Calculations on YNiC (I41md) with r²SCAN yield a ΔEf of -0.22 eV atom⁻¹.